First-principles data

* monoclinic Au1 Te4 V1 (P2/m, monoclinic): r2SCAN+rVV10 Vzz at the Au nucleus 26.1 ×10²¹ V/m², η of the EFG at Au 0.33, Au NQCC (absolute value) 345 MHz, highest NQR transition frequency for Au 175 MHz
* monoclinic Ca4 Ir1 Mg1 (C2/c, monoclinic): r2SCAN meta-GGA Vzz at the Ir nucleus -32.9 ×10²¹ V/m², η of the EFG at Ir 0.25
* BaPt2ZnAl (I-4m2): r2SCAN meta-GGA Vzz at the Pt nucleus -13.4 ×10²¹ V/m², η of the EFG at Pt 0.24
* orthorhombic Au2 Mg1 (Cmcm, orthorhombic): r2SCAN meta-GGA Vzz at the Au nucleus -10.4 ×10²¹ V/m², η of the EFG at Au 0.07
* tetragonal Ir1 Sc1 Zn2 (I4/mmm, tetragonal): r2SCAN meta-GGA Vzz at the Ir nucleus -1.58 ×10²¹ V/m², η of the EFG at Ir 0.00
* triclinic Cl8 Cu2 Os1 Tl1 (P1̄, triclinic): r2SCAN+U+rVV10 Vzz at the Os nucleus 16.7 ×10²¹ V/m², η of the EFG at Os 0.21, Os NQCC (absolute value) 347 MHz, highest NQR transition frequency for Os 175 MHz
* Hf3Ni2IrGa3 (P-62m): r2SCAN meta-GGA Vzz at the Ir nucleus 33.1 ×10²¹ V/m², η of the EFG at Ir 0.00, Ir NQCC (absolute value) 654 MHz, highest NQR transition frequency for Ir 327 MHz
* trigonal Ca1 Ir1 O6 Zr1 (P3̄1c, trigonal): r2SCAN meta-GGA Vzz at the Ir nucleus 0.72 ×10²¹ V/m², η of the EFG at Ir 0.26, Ir NQCC (absolute value) 14.3 MHz, highest NQR transition frequency for Ir 7.22 MHz
* Sr2PtSn3 (Cm): r2SCAN meta-GGA Vzz at the Pt nucleus -6.15 ×10²¹ V/m², η of the EFG at Pt 0.62
* BaCu2Au3 (P6/mmm): r2SCAN meta-GGA Vzz at the Au nucleus 23.4 ×10²¹ V/m², η of the EFG at Au 0.63, Au NQCC (absolute value) 310 MHz, highest NQR transition frequency for Au 165 MHz
* orthorhombic Au1 Ho2 (Pnma, orthorhombic): r2SCAN meta-GGA Vzz at the Au nucleus -17.3 ×10²¹ V/m², η of the EFG at Au 0.82, Au NQCC (absolute value) 229 MHz, highest NQR transition frequency for Au 127 MHz
* YScIr (Pnma): r2SCAN meta-GGA Vzz at the Ir nucleus -33.0 ×10²¹ V/m², η of the EFG at Ir 0.12, Ir NQCC (absolute value) 650 MHz, highest NQR transition frequency for Ir 326 MHz
* Rb5Au2OCl (Immm): r2SCAN+rVV10 Vzz at the Au nucleus -1.44 ×10²¹ V/m², η of the EFG at Au 0.71, Au NQCC (absolute value) 19.0 MHz, highest NQR transition frequency for Au 10.3 MHz
* Mg8Ir2In (Cm): r2SCAN meta-GGA Vzz at the Ir nucleus 4.99 ×10²¹ V/m², η of the EFG at Ir 0.61, Ir NQCC (absolute value) 98.5 MHz, highest NQR transition frequency for Ir 52.2 MHz
* tetragonal La1 Pt2 Sr1 (P4/mmm, tetragonal): r2SCAN meta-GGA Vzz at the Pt nucleus -5.03 ×10²¹ V/m²
* tetragonal Co1 Ir1 Mn2 (I4̄m2, tetragonal): r2SCAN meta-GGA Vzz at the Ir nucleus 5.19 ×10²¹ V/m², η of the EFG at Ir 0.00
* MgHf2Co2Ir2Al (P-4m2): r2SCAN meta-GGA Vzz at the Ir nucleus 5.12 ×10²¹ V/m², η of the EFG at Ir 0.72, Ir NQCC (absolute value) 101 MHz, highest NQR transition frequency for Ir 54.7 MHz
* tetragonal Ir1 Ti2 V1 (P4/mmm, tetragonal): r2SCAN meta-GGA Vzz at the Ir nucleus -19.8 ×10²¹ V/m², η of the EFG at Ir 0.00, Ir NQCC (absolute value) 390 MHz, highest NQR transition frequency for Ir 195 MHz
* Tb2Au2In (P4/mbm): r2SCAN meta-GGA Vzz at the Au nucleus 21.4 ×10²¹ V/m², η of the EFG at Au 0.53, Au NQCC (absolute value) 283 MHz, highest NQR transition frequency for Au 148 MHz
* tetragonal Bi2 Ca1 Pt1 (P4/nmm, tetragonal): r2SCAN+rVV10 Vzz at the Pt nucleus 4.02 ×10²¹ V/m², η of the EFG at Pt 0.00
* hexagonal In3 Ir1 Sc3 Si2 (P6̄2m, hexagonal): r2SCAN meta-GGA Vzz at the Si nucleus -2.37 ×10²¹ V/m²
* Pd4AgAu4 (I4/mmm): r2SCAN meta-GGA Vzz at the Pd nucleus -0.07 ×10²¹ V/m², η of the EFG at Pd 0.52, Pd NQCC (absolute value) 1.19 MHz, highest NQR transition frequency for Pd 0.340 MHz
* tetragonal Ga4 Ir1 Ni3 (I4/mmm, tetragonal): r2SCAN meta-GGA Vzz at the Ir nucleus 4.04 ×10²¹ V/m², η of the EFG at Ir 0.00, Ir NQCC (absolute value) 79.7 MHz, highest NQR transition frequency for Ir 39.8 MHz
* hexagonal B2 La1 Pt8 Sr1 (P6/mmm, hexagonal): r2SCAN meta-GGA Vzz at the B nucleus -0.28 ×10²¹ V/m², B NQCC (absolute value) 0.273 MHz, highest NQR transition frequency for B 0.137 MHz